DFT results

rocksalt-structured GaN with 12.5% of its cation sites taken by Li and 12.5% by P, σ = 0, single SQS configuration, Ga$_{36}$Li$_6$P$_6$N$_{48}$ / r2SCAN+rVV10 (remark: not checked against measurements) / unit-cell dimension a: 4.188 Å
layered hexagonal BeO doped with 8.33 cat% Zn, held flat, σ = 0, single SQS configuration, Be$_{44}$Zn$_4$O$_{48}$ / r2SCAN+rVV10 (remark: not checked against measurements) / unit-cell dimension a: 2.738 Å / c-axis length: 5.124 Å
Na/In co-doped zinc-blende ZnO (16.7% Na and 16.7% In, as fractions of cation sites), σ = 0, single SQS configuration, Zn$_{32}$Na$_8$In$_8$O$_{48}$ / LDA (remark: not checked against measurements) / unit-cell dimension a: 4.629 Å
Be/Hf co-doped zinc-blende GaN (4.17% Be and 4.17% Hf, as fractions of cation sites), σ = 0, single SQS configuration, Ga$_{44}$Be$_2$Hf$_2$N$_{48}$ / LDA (remark: not checked against measurements) / unit-cell dimension a: 4.456 Å
layered hexagonal AlN co-doped with 25 cat% Mg and 12.5 cat% Ta, held flat, -3% biaxial strain relative to the wurtzite phase's (0001) plane, one Al$_{30}$Mg$_{12}$Ta$_6$N$_{48}$ SQS cell / r2SCAN+rVV10 (remark: not checked against measurements) / unit-cell dimension a: 3.121 Å / c-axis length: 4.657 Å